Calculated properties

Calculations on NaLiZnH4 (Cmcm) with HSE06 yield a calculated band gap of 4.70 eV.